First-principles data

## N diffusion along the coincidence interface of Rh(111) with bcc Ta(110), matched at 6:5 surface cells, rotated by 19.5°, Ta strained by -0.4% and -2.4%
RPBE results
remark: the same calculation in r2SCAN missed its lab check; an idealized interface; the defect probably lies lower away from the interface; a lower state lies just beyond the searched zone
energy of the interstitial N above the most stable state of N there: 0.00 eV